Relaxed structures from a DFT study of these cases:
- a Ge dangling bond (backed by three O) with added H near the interface of GeO2 on Ge(111)
- a Ge dangling bond (backed by three O) near the interface of GeO2 on Ge(111)

They can include metastable forms and reference structures, such as a clean host or a free molecule. Learned potentials proposed many of the starting structures, and made any amorphous part.

A periodic cell (Ge119H5O64, charge +1), relaxed in r2SCAN:
188
Lattice="12.0419 0 0 -2.007 10.4286 0 0.332 0.7601 27.855" pbc="T T T"
Ge 4.195 0.231 0.772
Ge 6.174 3.721 0.792
Ge 4.093 7.253 0.843
Ge 2.076 3.66 0.912
Ge 11.902 0.336 0.983
Ge -0.023 7.192 0.953
Ge 10.086 3.793 1.124
Ge 8.112 0.268 1.152
Ge 8.157 7.317 1.19
Ge 0.011 9.591 1.469
Ge 4.139 2.556 1.593
Ge 2.077 6.054 1.577
Ge 6.081 6.065 1.6
Ge 0.057 2.614 1.817
Ge 8.077 2.607 1.833
Ge 4.07 9.494 1.784
Ge 10.092 6.076 1.958
Ge 8.06 9.568 2.034
Ge 0.06 9.557 4.043
Ge 4.112 2.558 4.094
Ge 2.069 6.046 4.076
Ge 6.089 6.039 4.102
Ge 4.083 9.525 4.226
Ge 0.077 2.587 4.254
Ge 8.082 2.606 4.273
Ge 10.106 6.05 4.368
Ge 8.092 9.538 4.423
Ge 4.069 4.883 4.919
Ge 2.038 8.362 4.947
Ge 2.097 1.413 4.975
Ge 6.074 1.417 5.028
Ge 10.093 1.459 5.09
Ge 0.107 4.899 5.051
Ge 8.045 4.918 5.079
Ge 6.054 8.321 5.053
Ge 10.142 8.392 5.084
Ge 4.068 4.875 7.394
Ge 2.056 8.352 7.438
Ge 2.093 1.406 7.457
Ge 6.087 1.42 7.479
Ge 10.094 1.446 7.521
Ge 0.103 4.881 7.495
Ge 8.055 4.908 7.53
Ge 6.063 8.328 7.503
Ge 10.122 8.372 7.545
Ge 4.089 0.244 8.27
Ge 8.086 0.233 8.275
Ge 12.101 0.278 8.298
Ge 2.102 3.718 8.312
Ge 6.031 3.736 8.305
Ge 10.093 3.774 8.287
Ge 0.077 7.183 8.32
Ge 4.042 7.162 8.284
Ge 8.073 7.218 8.361
Ge 10.089 3.776 10.724
Ge 2.11 10.666 10.722
Ge 6.092 10.656 10.724
Ge 10.094 10.711 10.747
Ge 2.117 3.72 10.793
Ge 6.019 3.726 10.766
Ge 4.058 7.141 10.756
Ge 0.077 7.163 10.766
Ge 8.056 7.205 10.842
Ge 8.059 2.575 11.423
Ge 0.076 9.514 11.424
Ge 0.052 2.624 11.521
Ge 4.093 9.457 11.524
Ge 10.085 6.068 11.623
Ge 8.093 9.545 11.622
Ge 4.071 2.5 11.695
Ge 2.064 6.025 11.687
Ge 6.027 6.009 11.69
Ge 8.064 2.602 13.823
Ge 0.08 9.48 13.818
Ge 0.051 2.641 13.959
Ge 4.141 9.421 13.968
Ge 10.045 6.049 14.09
Ge 8.113 9.553 14.107
Ge 4.065 2.421 14.222
Ge 6.002 5.94 14.203
Ge 2.021 6.046 14.196
Ge 1.909 1.286 14.732
Ge 6.221 1.282 14.729
Ge 10.046 1.526 14.666
Ge 8.064 4.816 14.801
Ge 10.171 8.403 14.77
Ge 2.054 8.453 14.789
Ge -0.027 4.903 14.94
Ge 6.149 8.301 14.872
Ge 3.93 4.721 15.034
O 6.901 0.754 16.314
H 8.23 4.631 16.304
O 1.309 1.067 16.42
O 9.884 2.132 16.356
O 10.591 8.581 16.523
O 1.897 8.92 16.535
O 6.5 8.312 16.651
O 3.736 4.286 16.765
O 4.023 7.287 17.222
Ge -1.281 10.116 17.333
Ge 0.214 5.186 17.402
O 1.497 6.367 17.607
O 6.246 5.635 17.652
Ge 5.663 7.282 17.781
Ge 2.436 7.798 17.768
Ge 10.139 1.472 17.931
O 9.154 10.488 17.948
Ge 6.974 1.259 17.964
O 6.287 2.866 17.991
O 1.129 3.828 18.13
Ge 2.876 3.833 18.195
O 10.953 5.813 18.41
O 3.277 2.169 18.601
O -0.126 9.964 18.643
O 8.579 1.124 18.658
Ge 6.784 4.361 18.713
O 8.524 4.345 18.806
O 3.974 10.55 18.807
O 10.921 2.741 18.859
O 8.567 7.121 19.302
Ge 9.532 5.652 19.382
O 5.832 7.834 19.435
O 2.476 8.321 19.429
Ge 2.476 0.928 19.532
O 3.463 4.867 19.497
Ge 3.091 9.819 20.095
Ge 7.356 7.882 20.296
Ge 11.796 2.567 20.355
O 6.161 4.436 20.35
O 7.874 9.56 20.361
O 1.088 1.457 20.462
O 1.706 10.759 20.619
Ge 4.495 4.615 20.868
O 0.307 4.064 21.032
O 9.885 5.412 21.069
O 10.527 1.877 21.396
O 4.132 9.611 21.474
O 0.264 6.818 21.623
Ge 7.925 10.712 21.628
O 3.999 3.246 21.847
Ge -0.619 5.294 21.892
O 4.487 6.047 21.858
O 7.18 7.185 21.893
H 10.224 9.799 22.28
O -0.104 9.573 22.578
O 9.319 9.995 22.648
O 6.533 10.61 22.633
Ge 5.8 6.649 22.84
Ge 0.666 7.979 22.843
O 2.363 8.17 23.077
Ge 3.858 9.079 23.117
H 11.222 4.959 23.347
O 2.083 1.886 23.37
Ge 3.409 3.036 23.468
H 6.66 11.043 23.493
O 5.107 8.005 23.689
O 6.285 5.405 24.004
Ge 0.052 10.685 23.961
O 2.783 4.521 24.139
O -0.171 7.532 24.31
O 3.996 10.402 24.263
O 8.76 8.192 24.54
Ge 9.209 9.842 24.469
O 4.622 2.439 24.591
O 7.997 10.985 24.912
O 1.359 10.289 25.02
O -1.304 10.394 25.011
Ge 4.825 0.814 25.241
O 9.938 3.171 25.723
Ge 2.893 5.123 25.779
Ge 6.127 5.493 25.759
O 9.207 5.81 25.824
O 2.137 6.698 25.817
Ge 0.4 6.828 25.792
O -0.159 5.175 25.86
Ge 8.454 7.348 26.042
O 6.746 7.068 26.227
O 4.486 5.547 26.307
Ge 10.08 1.561 26.372
Ge 10.336 4.668 26.561
O 5.172 0.893 26.926
O 6.832 4.307 26.852
O 2.284 4.035 26.996
O -0.159 7.851 27.067
O 8.661 1.027 27.221
O 11.624 1.357 27.156
H 4.409 8.172 27.181
O 8.898 8.442 27.307

A periodic cell (Ge119H5O64, net moment 1 μB), relaxed in r2SCAN:
188
Lattice="12.0419 0 0 -2.007 10.4286 0 0.332 0.7601 27.855" pbc="T T T"
Ge 4.217 0.214 0.782
Ge 6.195 3.69 0.809
Ge 2.101 3.624 0.937
Ge 4.113 7.227 0.858
Ge 11.924 0.306 0.981
Ge -0.01 7.158 0.97
Ge 10.103 3.758 1.134
Ge 8.144 0.24 1.174
Ge 8.181 7.283 1.202
Ge 0.034 9.563 1.47
Ge 4.162 2.529 1.626
Ge 2.096 6.025 1.585
Ge 6.103 6.037 1.608
Ge 0.074 2.581 1.829
Ge 4.093 9.472 1.793
Ge 8.099 2.579 1.855
Ge 10.11 6.039 1.978
Ge 8.09 9.535 2.048
Ge 0.082 9.537 4.047
Ge 4.135 2.538 4.119
Ge 2.089 6.025 4.084
Ge 6.109 6.019 4.111
Ge 4.103 9.504 4.236
Ge 0.099 2.566 4.265
Ge 8.101 2.586 4.29
Ge 10.126 6.026 4.385
Ge 8.117 9.518 4.435
Ge 4.089 4.867 4.936
Ge 2.117 1.391 4.991
Ge 6.097 1.395 5.048
Ge 2.058 8.342 4.959
Ge 10.115 1.44 5.103
Ge 0.129 4.878 5.065
Ge 8.063 4.9 5.096
Ge 6.077 8.302 5.064
Ge 10.166 8.372 5.097
Ge 4.088 4.864 7.408
Ge 2.076 8.339 7.45
Ge 2.113 1.391 7.472
Ge 6.108 1.406 7.496
Ge 10.116 1.433 7.532
Ge 0.124 4.867 7.508
Ge 8.072 4.895 7.544
Ge 6.084 8.316 7.514
Ge 10.143 8.358 7.556
Ge 4.11 0.231 8.286
Ge 12.121 0.264 8.315
Ge 2.123 3.706 8.328
Ge 6.049 3.723 8.322
Ge 10.111 3.762 8.3
Ge 0.098 7.17 8.335
Ge 4.064 7.151 8.299
Ge 6.103 10.65 8.29
Ge 8.093 7.206 8.374
Ge 10.105 3.771 10.736
Ge 2.131 10.661 10.737
Ge 6.118 10.652 10.737
Ge 2.137 3.717 10.807
Ge 6.036 3.718 10.783
Ge 4.078 7.136 10.77
Ge 0.097 7.156 10.78
Ge 10.112 10.703 10.762
Ge 8.075 7.199 10.854
Ge 8.076 2.57 11.443
Ge 0.096 9.508 11.438
Ge 0.07 2.62 11.527
Ge 4.119 9.454 11.531
Ge 10.103 6.063 11.638
Ge 8.113 9.536 11.647
Ge 4.088 2.495 11.717
Ge 2.083 6.023 11.707
Ge 6.048 6.004 11.706
Ge 8.082 2.598 13.844
Ge 0.101 9.484 13.831
Ge 0.067 2.645 13.959
Ge 4.17 9.425 13.971
Ge 10.066 6.046 14.103
Ge 8.13 9.544 14.134
Ge 4.08 2.424 14.246
Ge 6.024 5.938 14.217
Ge 2.032 6.056 14.214
Ge 1.917 1.29 14.742
Ge 10.069 1.521 14.675
Ge 6.236 1.283 14.752
Ge 8.086 4.814 14.82
Ge 10.196 8.4 14.786
Ge 2.085 8.473 14.795
Ge 6.162 8.293 14.904
Ge 3.946 4.733 15.043
Ge -0.011 4.899 14.956
O 6.892 0.753 16.339
H 8.248 4.634 16.325
O 1.271 1.079 16.408
O 9.91 2.125 16.354
O 10.634 8.583 16.528
O 2.001 9.005 16.522
O 6.486 8.289 16.681
O 3.755 4.329 16.772
O 4.015 7.249 17.252
Ge -1.274 10.121 17.345
Ge 0.215 5.228 17.408
O 1.404 6.511 17.483
O 6.256 5.609 17.679
Ge 5.656 7.25 17.819
Ge 2.446 7.848 17.764
Ge 10.17 1.475 17.939
O 9.146 10.457 17.93
Ge 6.993 1.26 17.992
O 6.309 2.867 18.023
O 1.175 3.932 18.153
Ge 2.915 3.868 18.213
O 10.92 5.843 18.365
O 3.278 2.19 18.549
O -0.083 9.996 18.619
O 8.605 1.167 18.651
O 11.015 2.732 18.81
Ge 6.806 4.357 18.767
O 8.544 4.375 18.874
O 4.056 10.51 18.85
O 8.539 7.165 19.267
Ge 9.536 5.723 19.4
O 2.457 8.35 19.428
Ge 2.493 0.965 19.526
O 3.513 4.894 19.515
O 5.808 7.781 19.471
Ge 3.101 9.829 20.118
Ge 7.353 7.928 20.306
Ge 11.782 2.545 20.375
O 6.167 4.397 20.397
O 7.694 9.628 20.36
O 1.128 1.502 20.453
H 10.601 8.56 20.497
O 1.76 10.844 20.584
Ge 4.506 4.618 20.917
O 0.293 4.058 21.016
O 9.943 5.549 21.077
O 10.464 1.888 21.323
O 4.067 9.547 21.529
O 0.448 6.739 21.69
Ge 7.917 10.706 21.706
O 3.944 3.252 21.857
Ge -0.574 5.303 21.905
O 4.531 6.034 21.929
O 7.238 7.128 21.863
O 0.234 9.533 22.586
O 9.255 9.99 22.583
O 6.421 10.793 22.59
Ge 5.882 6.648 22.86
Ge 0.81 7.911 22.918
Ge 3.897 9.025 23.186
H 11.202 4.938 23.342
O 2.504 7.972 23.295
O 2.065 1.833 23.393
H 8.583 0.666 23.497
Ge 3.374 2.988 23.481
O 5.252 8.044 23.692
O 6.369 5.41 24.035
Ge 0.04 10.609 23.957
O 2.759 4.475 24.175
O -0.121 7.459 24.335
Ge 9.167 9.798 24.296
O 3.971 10.352 24.331
O 8.729 8.14 24.53
O 4.629 2.413 24.573
O -1.342 10.268 24.945
O 7.974 10.899 24.944
O 1.293 10.333 25.149
Ge 4.792 0.799 25.268
O 9.941 3.117 25.746
Ge 2.918 5.072 25.807
Ge 6.169 5.477 25.783
Ge 0.412 6.77 25.829
O -0.141 5.112 25.91
O 9.225 5.789 25.868
O 2.145 6.633 25.945
Ge 8.483 7.348 26.046
O 4.517 5.524 26.296
O 6.783 7.032 26.312
Ge 10.111 1.488 26.358
Ge 10.337 4.617 26.572
O 5.194 0.934 26.948
O 6.845 4.268 26.877
O 2.352 3.965 27.032
O -0.166 7.794 27.099
O 11.659 1.349 27.165
H 4.428 8.149 27.197
O 8.7 0.993 27.257
O 8.931 8.415 27.337

A periodic cell (Ge119H5O64, net moment 1 μB), relaxed in r2SCAN:
188
Lattice="12.0419 0 0 -2.007 10.4286 0 0.332 0.7601 27.855" pbc="T T T"
Ge 4.234 0.214 0.754
Ge 6.206 3.7 0.811
Ge 2.112 3.634 0.925
Ge 4.123 7.233 0.865
Ge 11.947 0.311 1.002
Ge 0.012 7.175 0.976
Ge 10.121 3.771 1.147
Ge 8.144 0.244 1.165
Ge 8.191 7.299 1.208
Ge 0.065 9.573 1.486
Ge 4.175 2.526 1.61
Ge 2.111 6.028 1.597
Ge 6.115 6.046 1.623
Ge 0.096 2.589 1.839
Ge 4.095 9.477 1.797
Ge 8.109 2.582 1.851
Ge 10.126 6.059 1.978
Ge 8.097 9.552 2.05
Ge 4.129 2.554 4.109
Ge 2.091 6.038 4.093
Ge 6.112 6.038 4.123
Ge 0.078 9.555 4.052
Ge 4.104 9.515 4.236
Ge 0.103 2.579 4.277
Ge 8.103 2.591 4.291
Ge 10.124 6.041 4.388
Ge 8.122 9.529 4.44
Ge 4.095 4.88 4.939
Ge 2.124 1.401 4.994
Ge 6.092 1.405 5.038
Ge 2.058 8.354 4.957
Ge 10.119 1.447 5.106
Ge 0.13 4.893 5.067
Ge 8.067 4.905 5.095
Ge 6.081 8.321 5.07
Ge 10.173 8.379 5.105
Ge 4.082 4.874 7.415
Ge 2.108 1.399 7.477
Ge 6.103 1.411 7.491
Ge 10.11 1.438 7.54
Ge 0.12 4.876 7.514
Ge 8.07 4.903 7.547
Ge 2.07 8.344 7.451
Ge 6.08 8.32 7.522
Ge 10.131 8.361 7.565
Ge 4.105 0.234 8.287
Ge 12.117 0.267 8.319
Ge 2.118 3.712 8.335
Ge 6.046 3.727 8.321
Ge 10.109 3.767 8.306
Ge 0.091 7.177 8.342
Ge 4.057 7.159 8.307
Ge 6.094 10.654 8.296
Ge 8.09 7.209 8.388
Ge 10.1 3.775 10.746
Ge 2.12 10.658 10.742
Ge 6.104 10.653 10.748
Ge 2.128 3.717 10.817
Ge 6.028 3.72 10.783
Ge 4.069 7.139 10.781
Ge 0.086 7.155 10.789
Ge 10.101 10.707 10.768
Ge 8.059 7.2 10.868
Ge 8.072 2.573 11.441
Ge 0.085 9.507 11.444
Ge 0.065 2.62 11.543
Ge 4.105 9.452 11.546
Ge 10.093 6.064 11.649
Ge 8.107 9.539 11.645
Ge 4.085 2.495 11.714
Ge 2.076 6.021 11.711
Ge 6.037 5.997 11.715
Ge 8.069 2.608 13.842
Ge 0.083 9.482 13.84
Ge 0.052 2.643 13.979
Ge 4.141 9.425 13.989
Ge 10.042 6.053 14.114
Ge 8.114 9.558 14.126
Ge 4.067 2.429 14.237
Ge 5.996 5.941 14.22
Ge 2.022 6.045 14.214
Ge 6.225 1.288 14.743
Ge 10.049 1.531 14.696
Ge 1.914 1.29 14.753
Ge 8.062 4.82 14.824
Ge 10.172 8.406 14.793
Ge 2.056 8.451 14.812
Ge 6.151 8.301 14.888
Ge -0.026 4.906 14.96
Ge 3.932 4.723 15.063
O 6.922 0.758 16.328
H 8.223 4.632 16.329
O 1.325 1.069 16.45
O 9.895 2.14 16.392
O 10.589 8.585 16.552
O 1.893 8.905 16.565
O 6.506 8.31 16.672
O 3.729 4.265 16.794
O 4.029 7.279 17.246
Ge 0.215 5.175 17.429
Ge -1.27 10.119 17.357
O 6.252 5.63 17.678
O 1.513 6.341 17.654
Ge 5.67 7.279 17.798
Ge 2.439 7.782 17.79
Ge 6.984 1.253 17.978
Ge 10.145 1.473 17.962
O 6.294 2.859 18.016
O 9.17 10.497 17.99
O 1.123 3.813 18.169
Ge 2.871 3.828 18.224
O 10.971 5.811 18.462
O 3.286 2.171 18.648
O 8.584 1.114 18.685
Ge 6.792 4.355 18.733
O -0.117 9.961 18.672
O 8.531 4.339 18.834
O 3.969 10.545 18.808
O 10.913 2.739 18.907
O 8.579 7.114 19.327
Ge 9.541 5.643 19.413
O 3.464 4.869 19.522
O 5.842 7.831 19.454
O 2.485 8.31 19.451
Ge 2.487 0.921 19.564
Ge 3.105 9.809 20.105
Ge 7.364 7.874 20.316
Ge 11.805 2.556 20.391
O 6.168 4.428 20.37
O 7.888 9.55 20.391
O 1.097 1.445 20.496
O 1.723 10.745 20.645
Ge 4.5 4.606 20.884
O 0.315 4.05 21.077
O 9.887 5.399 21.103
O 10.543 1.86 21.439
O 4.169 9.596 21.467
O 0.272 6.807 21.641
Ge 7.953 10.691 21.668
O 4.001 3.232 21.854
Ge -0.614 5.287 21.924
O 4.499 6.033 21.881
O 7.195 7.166 21.907
H 10.262 9.789 22.303
O -0.077 9.563 22.594
O 9.355 9.974 22.673
O 6.564 10.576 22.676
Ge 5.818 6.628 22.859
Ge 0.693 7.968 22.856
O 2.392 8.162 23.06
Ge 3.89 9.069 23.111
O 2.101 1.871 23.394
H 11.228 4.964 23.381
Ge 3.425 3.026 23.48
H 6.701 10.985 23.546
O 5.127 7.99 23.7
O 6.308 5.381 24.014
Ge 0.089 10.67 23.981
O 2.801 4.511 24.149
O 4.034 10.406 24.234
O -0.134 7.527 24.328
Ge 9.251 9.816 24.498
O 4.652 2.434 24.587
O 8.8 8.168 24.556
O 8.041 10.965 24.93
O 1.41 10.278 25.021
O -1.259 10.364 25.038
Ge 4.877 0.809 25.237
O 9.984 3.151 25.731
Ge 2.919 5.106 25.793
Ge 6.158 5.469 25.774
O 9.239 5.786 25.839
O 2.168 6.685 25.822
Ge 0.431 6.814 25.811
O -0.13 5.161 25.863
Ge 8.487 7.324 26.059
O 6.776 7.049 26.224
O 4.514 5.532 26.309
Ge 10.123 1.546 26.392
Ge 10.373 4.647 26.582
O 5.258 0.882 26.91
O 6.863 4.285 26.862
O 2.312 4.012 27.001
O -0.128 7.833 27.085
O 8.7 1.012 27.229
O 11.668 1.34 27.169
H 4.443 8.148 27.202
O 8.925 8.427 27.317

A periodic cell (Ge119H5O64, net moment 1 μB), relaxed in r2SCAN:
188
Lattice="12.0419 0 0 -2.007 10.4286 0 0.332 0.7601 27.855" pbc="T T T"
Ge 4.227 0.213 0.747
Ge 6.201 3.7 0.817
Ge 2.106 3.639 0.933
Ge 4.12 7.237 0.871
Ge 11.948 0.313 1.008
Ge 0.009 7.184 0.994
Ge 8.15 0.249 1.169
Ge 10.121 3.772 1.151
Ge 8.186 7.297 1.216
Ge 0.064 9.58 1.502
Ge 4.17 2.525 1.609
Ge 2.108 6.033 1.607
Ge 6.109 6.046 1.629
Ge 0.093 2.59 1.848
Ge 4.095 9.485 1.793
Ge 8.108 2.586 1.856
Ge 10.122 6.059 1.984
Ge 8.098 9.552 2.055
Ge 4.124 2.556 4.11
Ge 2.09 6.041 4.101
Ge 6.109 6.04 4.128
Ge 0.073 9.557 4.064
Ge 4.101 9.519 4.233
Ge 0.101 2.582 4.284
Ge 8.1 2.594 4.295
Ge 10.122 6.042 4.394
Ge 8.122 9.531 4.445
Ge 4.093 4.881 4.943
Ge 2.122 1.404 5.001
Ge 6.089 1.407 5.039
Ge 2.057 8.358 4.961
Ge 10.117 1.449 5.11
Ge 0.128 4.895 5.073
Ge 8.065 4.908 5.1
Ge 6.078 8.325 5.07
Ge 10.169 8.379 5.115
Ge 4.08 4.874 7.419
Ge 2.106 1.401 7.482
Ge 6.101 1.412 7.492
Ge 10.108 1.439 7.543
Ge 0.119 4.878 7.517
Ge 2.069 8.346 7.454
Ge 6.078 8.322 7.523
Ge 8.068 4.905 7.551
Ge 10.127 8.361 7.572
Ge 4.104 0.235 8.289
Ge 8.099 0.226 8.298
Ge 12.115 0.268 8.322
Ge 2.116 3.713 8.339
Ge 6.044 3.728 8.324
Ge 10.108 3.769 8.308
Ge 0.09 7.179 8.344
Ge 4.056 7.16 8.308
Ge 8.086 7.211 8.393
Ge 10.102 3.775 10.746
Ge 2.12 10.659 10.743
Ge 6.104 10.653 10.75
Ge 2.127 3.717 10.819
Ge 6.028 3.719 10.785
Ge 4.069 7.138 10.78
Ge 0.086 7.156 10.79
Ge 10.101 10.707 10.771
Ge 8.057 7.2 10.871
Ge 8.074 2.574 11.442
Ge 0.085 9.508 11.444
Ge 0.064 2.62 11.547
Ge 4.105 9.451 11.545
Ge 10.092 6.064 11.647
Ge 8.106 9.539 11.65
Ge 4.084 2.495 11.715
Ge 2.075 6.022 11.71
Ge 6.037 5.997 11.716
Ge 8.072 2.608 13.841
Ge 0.084 9.482 13.839
Ge 0.05 2.643 13.983
Ge 4.141 9.422 13.987
Ge 10.042 6.052 14.11
Ge 8.115 9.558 14.132
Ge 4.067 2.427 14.238
Ge 5.999 5.941 14.22
Ge 2.025 6.045 14.212
Ge 6.227 1.287 14.732
Ge 10.048 1.53 14.705
Ge 1.913 1.289 14.753
Ge 8.063 4.819 14.825
Ge 2.056 8.45 14.812
Ge 10.175 8.404 14.792
Ge 6.151 8.3 14.89
Ge -0.026 4.909 14.956
Ge 3.937 4.724 15.058
O 6.939 0.756 16.308
H 8.226 4.633 16.329
O 1.329 1.06 16.449
O 9.903 2.136 16.399
O 10.608 8.573 16.547
O 1.895 8.899 16.566
O 6.509 8.302 16.672
O 3.748 4.287 16.793
O 4.034 7.275 17.248
Ge 0.216 5.175 17.422
Ge -1.269 10.109 17.353
O 6.255 5.625 17.69
O 1.51 6.341 17.672
Ge 5.675 7.275 17.805
Ge 2.445 7.778 17.792
Ge 6.99 1.248 17.959
Ge 10.148 1.454 17.968
O 6.304 2.856 17.992
O 9.163 10.469 17.967
O 1.128 3.805 18.134
Ge 2.872 3.835 18.209
O 10.968 5.794 18.46
O 3.302 2.178 18.626
O 8.58 1.096 18.673
Ge 6.789 4.342 18.737
O -0.118 9.965 18.672
O 3.946 10.544 18.762
O 10.938 2.709 18.907
O 8.528 4.326 18.855
O 8.572 7.11 19.305
Ge 9.533 5.645 19.406
Ge 2.499 0.934 19.544
O 3.445 4.871 19.523
O 5.846 7.831 19.457
O 2.492 8.308 19.454
Ge 3.114 9.817 20.082
Ge 7.376 7.888 20.311
Ge 11.795 2.516 20.412
O 6.145 4.384 20.369
O 7.888 9.552 20.405
O 1.135 1.461 20.506
O 1.729 10.747 20.63
Ge 4.482 4.592 20.88
O 0.299 4.031 21.072
O 9.883 5.432 21.102
O 10.535 1.833 21.438
O 4.204 9.63 21.43
O 0.296 6.776 21.644
Ge 8.05 10.626 21.748
O 3.947 3.221 21.843
Ge -0.629 5.258 21.918
O 4.495 6.008 21.895
O 7.201 7.128 21.884
H -0.991 9.577 22.295
O -0.029 9.565 22.585
O 9.442 9.97 22.663
O 6.583 10.555 22.674
Ge 5.831 6.615 22.847
Ge 0.764 7.886 22.869
O 2.421 8.236 22.996
Ge 3.954 9.108 23.073
O 2.044 1.883 23.427
H 11.219 4.968 23.384
Ge 3.391 3.032 23.475
H 6.69 10.963 23.547
O 5.14 7.989 23.677
O 6.309 5.383 24.022
O 2.772 4.514 24.148
Ge 0.032 10.714 24.071
O 4.054 10.426 24.217
O -0.106 7.562 24.33
Ge 9.21 9.802 24.4
O 4.615 2.429 24.577
O 8.767 8.148 24.553
O 8.04 10.955 24.945
O 1.422 10.255 24.964
O -1.29 10.265 25.067
Ge 4.882 0.807 25.216
O 9.999 3.149 25.735
Ge 2.907 5.112 25.793
Ge 6.154 5.472 25.781
O 2.162 6.696 25.793
Ge 0.426 6.829 25.83
O -0.152 5.187 25.853
O 9.212 5.784 25.862
Ge 8.471 7.334 26.065
O 6.761 7.049 26.249
O 4.503 5.529 26.302
Ge 10.142 1.536 26.389
Ge 10.359 4.649 26.587
O 5.242 0.862 26.891
O 6.844 4.278 26.867
O 2.286 4.032 27.004
O -0.115 7.864 27.093
O 8.717 1.022 27.239
O 11.692 1.36 27.172
H 4.435 8.144 27.207
O 8.923 8.421 27.33
